Computed values

TASK on r²SCAN geometries predicts that wz-CdSe (P6_3mc) with 2.78% Al substitution on the Cd sublattice, 4.9×10²⁰ cm⁻³ (without spin-orbit coupling, r2SCAN+rVV10 cell size and shape kept as before doping, periodically spaced neutral dopants) (remark: not checked against measurements) has a number of delocalised electrons contributed per dopant of 1.
RPBE//r²SCAN+rVV10 gives the reaction Sn* + 4 F* + 4 HNMe2(g) → Sn vacancy + Sn(NMe2)4(g) + 4 HF(g) at a top Sn atom (originally bonded to 6 F) on (001) facet of SnF4 (1.65 nm² supercell) (remark: r2SCAN+rVV10 missed its lab check on which materials etch) a ΔE_overall per atom removed of 4.42 eV.
RPBE predicts that a 2-atom palladium cluster adsorbed on θ-TaN(0001) whose next N sites are all filled by NH (putative global minimum, unreacted with the surface) (remark: the same calculation in r2SCAN+rVV10 missed its lab check; rests on an intact structure that is metastable against reacting with the surface; the flat form may be barely stable, or a saddle; an idealized termination; the flat form isn't level) has an E_b/n relative to isolated adatoms (positive = attractive) of 0.44 eV, an E_(N−1) + E_1 − E_N (adsorbed clusters and isolated adatom) of 0.88 eV and a mean adsorption energy per atom relative to free atoms (positive = exothermic) of 0.78 eV.
HSE06 gives H_i in the interfacial region of GeO2 on Ge(110) (bonded to 2 Ge (charge +1) or 1 Ge (charge -1), 7.7 Å into Ge from interface 1) (remark: one site in one model; a metastable level; its depth differs with its charge; this method missed its lab check; includes rebonding) an E − E_v of Ge for the vertical -1 → 0 transition of -0.26 eV, a lattice relaxation energy following the vertical -1 → 0 transition of 0.29 eV and a 1D configuration coordinate offset ΔQ, charge states 0/-1 of 10.1 amu^½ Å.
r²SCAN on r²SCAN+rVV10 geometries predicts that a surface Si atom (bonded to N and 2 Si, and to O of the adsorbate; 1.6 Å below the adsorbate-free surface's top heavy atom) beside reacted CO2 (inserted into a surface Si-Si bond) on Si(100)-(2×1) with every dimer capped by one NH2 and one H, the NH2 groups aligned on one side of the row (surface coverage 0.85 nm⁻²) (remark: other products may be lower) has a Bader effective charge of silicon in the ground state of 1.55 e and a Bader charge on Si in the core-hole state, including the charge of the hole of 0.77 e.
ωB97M-V/SMD//B3LYP-D4 with 12 explicit outer waters gives H⁺ release from aqueous [Mg(C3H3O4)(H2O)4]⁺ to form dissolved [Mg(C3H2O4)(H2O)4] (ligand, in any protonation state: malonate) (remark: this method missed its lab check; the method's mean absolute error on like measurements is 1.6 log units) a dissociation constant (pKa, 25 °C) of 5.4 and a ΔG°_rxn(25 °C) of 30.8 kJ mol⁻¹.
DD-PBE0 on HSE06 geometries predicts that gallium replacing aluminum adjacent to calcium replacing aluminum in wurtzite AlN (charge +1, spin 1, about C1 symmetry, nucleus: Ca with 5 N at 2.16 to 2.86 Å, part of the defect, 2.22 Å from the atom with the most spin) (remark: the isotropic part lacks core polarization) has a ⁴³Ca Fermi-contact hyperfine constant of -21.7 MHz and an anisotropic ⁴³Ca hyperfine constant b (A∥ = a + 2b) of 3.45 MHz.
RPBE gives a threefold-coordinated As with a dangling bond (bonded to one Al, one Ga and one In) near the interface of Al2O3 on As-terminated (001) In0.5Ga0.5As (1.0 Å into the In0.5Ga0.5As from interface 2, the lower As-terminated (001) face of In0.5Ga0.5As against Al2O3, total charge 0, reaction: As-H → bare As + H on a nearby anion) (remark: one path at one site in one model; may include a change elsewhere in the stack; more than one step, with one saddle converged; not checked against measurements) a forward activation energy of 1.03 eV and an activation energy for the reverse reaction, E_a,r of 0.55 eV.
DD-r²SCAN gives F on O's site next to In on Sn's site in rutile SnO2 [P42/mnm] (in its lowest form at each charge) (remark: not checked against measurements) an Ω_rel for q = +1 with E_F at the valence-band maximum of 5.5 Å^3 and a charge-state +1 relaxation volume, Fermi level pinned to the conduction band edge of 14.1 Å^3.
PBEsol predicts that the band of the S-H stretch of SH bonded to Hf (one mode per cell) at the reacting site after the step O-HfBr3* + H2S → O-HfBr2(SH)* + HBr (earlier: HfBr4 binds at O-H and loses Br as HBr) on α-cristobalite SiO2(101) with a single-silanol density of 4.9 nm⁻² (1.6 nm² surface cell) (remark: not checked against measurements; the product may have lower forms; rough, from few k-points) has an IR intensity per cell summed over both in-plane directions of 1.0 km/mol.
ωB97M-V/C-PCM//B3LYP-D4 gives the aqueous process that converts HF + Ga(OH)2(NHGaF2(H2O))(H2O) to Ga(OH)2(NH2)(H2O) + GaF3(H2O) (1 mol dm⁻³ in pure water, undissociated forms, no explicit solvent) (remark: checked against only a few measurements) a Δ_rG(25 °C) of -24.8 kJ mol⁻¹.
r²SCAN+rVV10//rev-vdW-DF2 predicts that the reaction Al(CH3CH(CH2)CH3)* + H* → Al* + CH3CH(CH3)CH3* on Al/Cu-terminated θ-CuAl2(101) (remark: the same calculation in rev-vdW-DF2 missed its lab check) has an activation energy relative to the separately adsorbed reactants of 1.69 eV.
r²SCAN+rVV10 + harmonic transition-state theory on rescaled rev-vdW-DF2 geometries and vibrations gives outward N migration at ferromagnetic Ni(111) (most weakly bound atom of a 4.2 atoms/nm² N adlayer (2 per cell), the rest remaining adsorbed, from its most stable site at a depth of 2.15–4.3 Å to its most stable subsurface site within 2.15 Å of the surface) (remark: not checked against measurements) a log10 k (k in s⁻¹) at 200 °C of -6.1, a log10 k (k in s⁻¹) at 300 °C of -2.8 and a log10 k (k in s⁻¹) at 400 °C of -0.4.
ωB97M-V//r²SCAN+rVV10 predicts that the reaction Al* + 3 F* + 3 iPrOH(g) → Al vacancy + Al(OiPr)3(g) + 3 HF(g) at a top Al atom (originally bonded to 3 F and 3 O) on fluorinated α-Al2O3(0001), θ(F) = 10.2 nm⁻² (on a reconstructed surface, cell area 1.37 nm²) (remark: r2SCAN+rVV10 missed its lab check on which materials etch; the surface has many rebuilt forms, and lower ones may exist) has a ΔE_overall per atom removed of 6.07 eV.
LDA on r²SCAN+rVV10 geometries gives (001)-oriented polar orthorhombic HfO2 (space group Pca2_1) between short-circuited titanium-terminated TiN(111) electrodes (8 cation planes thick, rock-salt TiN strained to fit the film, abrupt single-domain model, polarization counted from cubic fluorite, with 1/2 O removed and 1/2 N added for each outermost cation at its top interface, polarized toward the top interface) (remark: not checked against measurements; a band edge is near the Fermi level in r2SCAN+rVV10, so carriers may spill into the film) an electric field across the film thickness (negative when opposing the polarisation) of -3.2 MV/cm.
HSE06 predicts that Si_Ga near the a-Al2O3/a-InGaZnO4 interface (a-InGaZnO4 side, 0.3 Å from interface 2, site with 5 O nearest neighbors) (remark: one site in one model; this method missed its lab check) has an isotropic part of the 17O hyperfine tensor at the atom with the largest spin, charge state +2 of -58.2 MHz.
r²SCAN ΔSCF on r²SCAN+rVV10 geometries predicts that a Si atom (in C3H9Si; bonded to 3 C, and to Si of the surface) of reacted SiMe3(NHSiMe3) (split into C3H9Si (on Si) and C3H10NSi (on Si)) on clean NiSi(010) slab (Miller indices referred to the Pnma cell with b shortest) (surface coverage 0.44 nm⁻²) (remark: not checked against measurements; the thin slab distorts; the surface is metastable, as it has a lower form; other products may be lower) has a core-level Si 2p3/2 binding-energy shift (relative to Si bonded to N and 3 C in gaseous SiMe3(NHSiMe3), after adding the adsorbate-free surface's work function) of -1.59 eV, an initial-state part of the Si 2p3/2 shift (relative to Si bonded to N and 3 C in gaseous SiMe3(NHSiMe3), after adding the adsorbate-free surface's work function) of 0.81 eV and a final-state (screening) part of the Si 2p3/2 shift (relative to Si bonded to N and 3 C in gaseous SiMe3(NHSiMe3), after adding the adsorbate-free surface's work function) of -2.40 eV.
r²SCAN+rVV10 with HSE06 band edges gives interstitial Co in MgZnSe2 [P-4m2] (an ordered alloy) (remark: a lower state may be missing) a highest stable charge state of 2 e and a lowest stable charge state q of 0.00 e.
PBEsol (partly with r²SCAN force constants) + T-matrix predicts that interstitial tungsten in c-BN (neutral charge state) (remark: not checked against measurements; from a small supercell, whose images affect the defect strongly) has a lowest-lying phonon scattering resonance frequency, phase-shift derived, sharp or broad of 4.8 THz.
PBEsol on HSE06 geometries gives As on Si's site next to Cl on C's site in 4H-SiC [P63mc] (4H polytype, charge -1, spin 1/2, on the hexagonal site of C and the hexagonal site of Si, about C1 symmetry, nucleus: Si with 4 C at 1.88 to 1.89 Å, 2.67 Å from the atom with the most spin) a N↑ − N↓ in the atom's Voronoi cell of 0.050 electrons.
DD-r²SCAN predicts that yttrium replacing titanium adjacent to aluminum replacing titanium in anatase TiO2 (lowest-energy configuration for each charge state) (remark: not checked against measurements) has a lowest eigenvalue of the elastic dipole tensor in charge state 0 (positive for lattice expansion) of 11.5 eV, an intermediate principal elastic dipole component, charge 0 (sign convention: positive = expansive) of 18.7 eV and an elastic dipole tensor, max. principal value (q = 0, > 0 for expansion) of 21.1 eV.
r²SCAN+rVV10 gives a C atom (in C4H10AlO; bonded to H, O and 2 C) of the adsorbed product of the step AlMe2(OiPr) → AlMe(OiPr)* + Me* on bare Al(111) surface (surface coverage 0.91 nm⁻²) (remark: the product may have lower forms) a C–H bond length of 1.10 Å, a C–O bond length of 1.46 Å, a C–C bond length of 1.51 Å and a height h above the top non-H atom of the adsorbate-free slab of 3.1 Å.
HSE06 at r²SCAN's lattice gives Be on Ga's site next to S on N's site in wurtzite GaN [P63mc] (charge 0, Cs symmetry, local vibrational mode: the 3rd highest of 5, mostly of atoms other than the defect's Be, in a phonon gap) (remark: its lab check passed, but had no case like this) a vibrational frequency in the harmonic approximation of 403 cm⁻¹.
r²SCAN with semicore states predicts that a Zn atom (bonded to 3 O at 1.85 to 1.90 Å) in non-crystalline In–Ga–Zn oxide with [In]:[Ga]:[Zn] = 1:3:6 (pristine, quenched model 8) (remark: such values missed their lab check; a learned potential made the glass) has a ⁶⁷Zn quadrupole coupling constant (C_Q) of 60.6 MHz.